Computed values

methyl-terminated amorphous SiO<sub>2</sub> with residual OH (2.8 Si-CH<sub>3</sub> and 1.4 OH per nm²), a model of SiOCH, reaction O-H* + Ru(cymene)(chd) → O-Ru(chd)(cymene·H)* (Ru(cymene)(chd) = (1,3-cyclohexadiene)(p-cymene)ruthenium), slab cell with a surface area of 1.45 nm² | r2SCAN+rVV10 (remark: one patch of a glass that a learned potential made; the slab may have a lower form) | transition-state Bader charge of the reacting O atom -1.46 e | transition-state Bader charge of the reacting H atom 0.43 e | transition-state Bader charge of the reacting Ru atom 0.79 e | transition-state Bader charge of the reacting C atom -0.15 e
polar orthorhombic (Pca21) ZrO2 with Ta on 6.25% of the cation sites and N on 3.12% of the anion sites, stress-free, one quasi-random Zr30Ta2O62N2 cell, single domain, axis 1 the long one and 3 along the polarization as counted from fluorite | GGA-PBEsol (remark: not checked against measurements) | C<sub>44</sub> 82 GPa | C<sub>55</sub> 84 GPa | C<sub>66</sub> 120 GPa
amorphous In-Ga-Zn oxide (In:Ga:Zn = 2:3:1), In atom (bonded to 5 O at 2.04 to 2.20 Å), defect-free, quenched sample 1 | HSE06 on r2SCAN geometries (remark: such values missed their lab check, which had only other elements; a learned potential made the glass) | ¹¹⁵In NMR quadrupolar coupling parameter C_Q 274 MHz
formation of CH<sub>2</sub>CHC* and an adsorbed hydrogen atom from CH<sub>3</sub>CHC* on silicon-terminated C49-type TiSi<sub>2</sub>(021) (Miller indices for a < c < b) | harmonic transition-state theory on optB88-vdW//rev-vdW-DF2 (remark: the same calculation in rev-vdW-DF2 missed its lab check on barriers) | log10 of the forward rate coefficient in s⁻¹ at 200 °C 4.1 | log10 of the forward rate coefficient in s⁻¹ at 300 °C 5.7 | log10 of the forward rate coefficient in s⁻¹ at 400 °C 6.7 | log10 of the reverse rate constant in s⁻¹ at 300 °C, per site at unit coverages 4.0
w-Al<sub>0.83</sub>Sc<sub>0.17</sub>N:Gd with Gd at 2.08% of cation sites, zero stress, single Al<sub>39</sub>Sc<sub>8</sub>GdN<sub>48</sub> SQS, homogeneous polarization switching via the nonpolar h-BN-like phase | r2SCAN+rVV10 | half the switched polarization along c 122.8 μC/cm2 | mean anion displacement between the two polarization states, relative to the cations 1.142 Å | effective charge per anion over the polarization reversal path -2.98 e
gaseous Si(nPr)F2, name: difluoro(propyl)silicon | ωB97M-V//ωB97X-D3(BJ) (remark: not checked against measurements) | vertical IP 8.39 eV | IP_ad 7.01 eV | vertical EA 0.99 eV | vertical detachment energy of the anion 2.26 eV
MoCl adsorbed on Mo(321) precovered with 16.2 Si per nm², 1.11 nm² cell | rev-vdW-DF2 (remark: this method missed its lab check on clean surfaces; an adsorbed state may be short-lived) | E<sub>ads</sub> − E<sub>ads</sub>(clean surface), positive if weaker 0.59 eV
cation-codoped polar orthorhombic HfO<sub>2</sub> containing Gd (6.25% of cation sites) and Ta (6.25% of cation sites), zero stress, single Hf<sub>28</sub>Gd<sub>2</sub>Ta<sub>2</sub>O<sub>64</sub> SQS cell, homogeneous polarization switching with polar and spacer layers interchanged | r2SCAN+rVV10 (remark: not checked against measurements) | energy difference between the reversed and initial states at fixed dopant positions -2.2 meV per formula unit | half the switched polarization along c 53.6 μC/cm2
the gas-phase reaction AlH2(NH2) → AlH + NH3 | PBE0-D3(BJ) | size of the imaginary frequency along the reaction coordinate at the transition state 1474 1/cm | d(Al-H) of the breaking bond in the transition state 1.704 Å | d(Al-N) of the breaking bond in the transition state 1.904 Å | N-H distance of the forming bond at the TS 1.447 Å
4H-silicon carbide [P6<sub>3</sub>mc, #186], C-site Cl (Cl<sub>C</sub>), charge-state-specific ground-state geometry | r2SCAN meta-GGA (remark: not checked against measurements) | defect relaxation volume in charge state +3 at E<sub>F</sub> = E<sub>VBM</sub> 10.5 Å3 | defect relaxation volume in charge state +3 at E<sub>F</sub> = E<sub>CBM</sub> 11.6 Å3 | rate of change of the formation energy with equibiaxial tensile strain in (001), charge +3, Fermi level at the top of the valence band -389 meV/% | ∂E<sub>form</sub>/∂ε for [100] uniaxial loading with free lateral relaxation, tensile strain positive, charge +3, Fermi energy at the VBM -156 meV/%
a-Si<sub>3</sub>N<sub>4</sub> with 4.3 NH<sub>2</sub>/nm² and 4.3 NH/nm², tetraisopropoxohafnium adsorbed on a full inhibitor layer of acetic acid (bound by AcOH + NH2* → C2H3O2* + NH3; 4.3 per nm²), slab cell with a surface area of 1.16 nm² | ωB97M-V//r2SCAN+rVV10 (remark: not checked against measurements; crowded by its periodic images; one patch of a glass that a learned potential made; the slab has a lower form) | non-dissociative adsorption energy (negative if bound) -1.29 eV
elementary step *HF → *F + *H on the N/Ti-terminated (100) surface of TiN | optB88-vdW//rev-vdW-DF2 (remark: the same calculation in rev-vdW-DF2 missed its lab check; no saddle, as the path falls straight to the products; a reactant or product has no intact minimum) | apparent barrier along the proposed path, referenced to the gas-phase reactant -0.59 eV
amorphous In-Zn oxide (In:Zn = 1:1), O atom (bonded to 2 In and 2 Zn; 3.42 Å from the defect) at an O vacancy holding one H (charge +1; as H on metal; the missing O was bonded to 2 In and 1 Zn; nearest metals Zn at 1.9 Å, In at 1.9 Å, In at 2.1 Å, Zn at 3.4 Å and Zn at 3.5 Å) | r2SCAN meta-GGA (remark: not checked against measurements; a learned potential made the glass; without the cell's charged background, about 0.2 eV higher per unit of positive charge; with the core hole its sign may differ) | O 1s BE shift (initial state only) vs. mean O BE of the defect-free film 0.31 eV | defect-induced initial-state shift in the O 1s binding energy of the same atom 0.25 eV
NbP [I41md], free-standing 0.5 nm thick (100) film, 3 atomic layers | RPBE on rescaled r2SCAN geometries (remark: functionals differ widely on its moments) | electronic density of states at the Fermi energy, N(E<sub>F</sub>) 0.868 states/(eV atom)
cyclo[CH<sub>2</sub>CH<sub>2</sub>CH<sub>2</sub>CH<sub>2</sub>CH<sub>2</sub>CH<sub>2</sub>CH<sub>2</sub>CH]_ads → cyclo[CH<sub>2</sub>CH<sub>2</sub>CH<sub>2</sub>CH<sub>2</sub>CH<sub>2</sub>CH<sub>2</sub>CHCH]_ads + H_ads at the copper (111) surface | harmonic transition-state theory on RPBE//rev-vdW-DF2 | log10 of the forward rate coefficient in s⁻¹ at 200 °C 9.0 | log10 of the forward rate coefficient in s⁻¹ at 300 °C 9.7 | log10 of the forward rate coefficient in s⁻¹ at 400 °C 10.3 | log10 of the reverse rate constant in s⁻¹ at 300 °C, per site at unit coverages 5.8
gas-phase ligand exchange between MoOF<sub>4</sub> and Al(CH<sub>3</sub>)<sub>2</sub>Cl to form MoOClF<sub>3</sub> and Al(CH<sub>3</sub>)<sub>2</sub>F | r2SCAN-D4//ωB97X-D3(BJ) (remark: not checked against measurements) | heat of reaction ΔH at 298 K -2.7 kJ mol⁻¹